crystal  space group  method  formation energy from the elements [eV/atom]
MnZr3N5  C2/m  r²SCAN+rVV10  -1.57
ScSbS3  Pnma  r²SCAN+rVV10  -1.23
ZnSr2SiS5  P21/c  r2SCAN  -1.54
RuBiO4  Fdd2  r2SCAN  -1.08
CuHfTaTe5  R3m  r²SCAN+rVV10  -0.46
YMn3GaGe  P-6m2  r2SCAN  -0.35
Al13Fe9Ge2  P2/m  r2SCAN  -0.18
CrGeTe3  R-3  r²SCAN+rVV10  -0.30
RuBi2O5  P1  r²SCAN+rVV10  -1.26
TcMoBr7  P21/m  r²SCAN+rVV10  -0.65
VRhOF4  P-1  r²SCAN+U  -2.38
SrFeAsO  I-4m2  r2SCAN  -1.43